| Formula | Space group | System | Method | Remark | Result |
|---|---|---|---|---|---|
| unpassivated a-InGaZnO4 | - | one impact of a neutral 25 eV H atom, θ = 0°, aim point 0.1 Å from the topmost In atom, impact parameters 1.69 Å to O at the top and 0.10 Å to In at 1.2 Å below the top, T = 0 K | r2SCAN molecular dynamics | the pseudopotentials make the closest collision's repulsion too high; one trajectory, not a mean; a learned potential made the glass | maximum depth d_max of H below the topmost host atom (negative above it) 0.37 Å; nearest approach of the impinging particle to any gallium atom 3.01 Å; nearest approach of the impinging particle to any indium atom 0.82 Å; nearest approach of the impinging particle to any oxygen atom 1.70 Å; energy of the most energetic O recoil in the target 0.14 eV; energy of the most energetic In recoil in the target 0.84 eV |
| amorphous Si3N4 at surface coverages of 4.3 nm⁻² for NH2 and 4.3 nm⁻² for NH | - | band of the symmetric N-H stretch of weakly hydrogen-bonded NH2 bonded to Si (one mode per cell) at the reacting site before the step N-H* + SiMe3(NMe2) → N-SiMe3* + HNMe2, lateral cell size 1.2 nm² | rev-vdW-DF2 | such values missed their lab check in r2SCAN+rVV10; one small patch, and a learned potential made the glass | harmonic wavenumber 3337 1/cm |
| one adsorbed Sb atom on an Pd(111) substrate | - | - | RPBE | not checked against measurements; the slab's magnetism may be an artefact | energy of adsorption from the free atom (negative for stable adsorption) -3.922 eV |
| one adsorbed Fe atom on an Rh(110) substrate | - | - | RPBE | the same calculation in r2SCAN+rVV10 missed its lab check on barriers | ΔE_hop, easy direction 0.409 eV; hopping diffusion barrier along the second easiest direction 1.268 eV; E_a for exchange with a surface atom 0.678 eV |
| non-crystalline In-Ga oxide of metal composition In:Ga = 1:2 | - | O atom (bonded to 1 In and 2 Ga; 2.82 Å from the defect) at an O vacancy holding one H (charge +1; as H on metal; the missing O was bonded to 2 In and 1 Ga; nearest metals Ga at 1.7 Å, In at 2.1 Å, In at 2.3 Å, Ga at 3.4 Å and Ga at 3.5 Å) | r²SCAN | not checked against measurements; a learned potential made the glass; without the cell's charged background, about 0.2 eV higher per unit of positive charge; with the core hole its sign may differ | initial-state O 1s core-level binding energy shift relative to the O average in the defect-free film 0.19 eV; initial-state contribution to the O 1s binding energy shift, referenced to the same atom with no defect present 0.41 eV |
| Cu at the Σ5 (310)[001] symmetric tilt grain boundary in bcc W | - | one solute atom per 0.79 nm² | r²SCAN | only its sign was checked against measurements | change in Griffith work of interfacial separation per solute atom (Rice-Wang, negative if embrittling), solute at the energetically preferred site on either fracture surface -1.50 eV; change in work of separation per area, solute in the most favourable surface site on either side of the fracture -0.30 J/m^2 |
| gaseous LaPhCl2 | - | name: dichloro(phenyl)lanthanum | binary-encounter-Bethe (BEB) theory on G0W0 levels//ωB97X-D3(BJ) | not checked against measurements | total electron ionization cross section at 70 eV 26.8 Å²; total electron ionization cross section at 100 eV 25.6 Å²; total electron ionization cross section at 200 eV 19.8 Å²; total electron ionization cross section at 500 eV 11.4 Å²; total electron ionization cross section at 1000 eV 6.82 Å² |
| GaAl3P4 | P-43m, No. 215 | Au-on-Ga substitution, ordered alloy, at the chemical-potential limit that minimizes the defect formation energy, μ_Au = 0 eV and μ_Ga = -0.74 eV referenced to the elements | r2SCAN with HSE06 band edges | not checked against measurements | formation energy in the +2 charge state with the Fermi level at the valence band maximum 2.05 eV; formation energy in the +1 charge state with the Fermi level at the valence band maximum 1.70 eV; formation energy in the 0 charge state with the Fermi level at the valence band maximum 2.01 eV; formation energy in the -1 charge state with the Fermi level at the valence band maximum 3.02 eV; formation energy in the -2 charge state with the Fermi level at the valence band maximum 4.47 eV; formation energy ΔE_f with the Fermi level at the center of the bandgap 1.86 eV |
| α-GaN | - | defect pair of a Sn-on-Ga substitution and a Mg-on-Ga substitution, charge 0, atom: Mg with 4 N at 2.01 to 2.06 Å, part of the defect | HSE06 ΔSCF on r2SCAN geometries | such values missed their lab check, which had only other elements; the frozen core may make Mg's shifts 10 to 20% too large | Mg 2p core-level binding energy shift relative to substitutional Mg on the Ga site in charge state -1 0.45 eV |
| [Y(C2H4NO2)(H2O)6]²⁺ + C2H4NO2⁻ = [Y(C2H4NO2)2(H2O)4]⁺ + 2 H2O (aqueous) | - | ligand, in any protonation state: glycinate | PBE0-D3(BJ)/SMD//B3LYP-D4 with no outer waters | the same calculation in ωB97M-V/SMD missed its lab check; the method's mean absolute error on like measurements is 10.0 log units | binding constant expressed as log10 K at 25 °C 10.4 |
| Au at the Σ13 (510)[001] symmetric tilt grain boundary in bcc Mo | - | substituting for Mo 2.2 Å from the boundary plane, one solute atom per 0.76 nm² | r²SCAN | this method missed its lab check | solute binding energy relative to a substitutional site in bulk Mo, negative if bound -0.92 eV |
| bare θ-TaN(0001), ending in Ta | - | O atom (in C2H3O; bonded to C, and to 3 Ta of the surface) of reacted acetic acid (split into C2H3O (on Ta), O (on Ta) and H (on Ta)), coverage = 1.12/nm2 | RPBE ΔSCF on r2SCAN+rVV10 geometries | its lab check passed, but had no case like this; the surface is metastable, as it has a lower form; other products may be lower | BE(O 1s) relative to the Fermi edge with single-line experimental calibration 532.29 eV |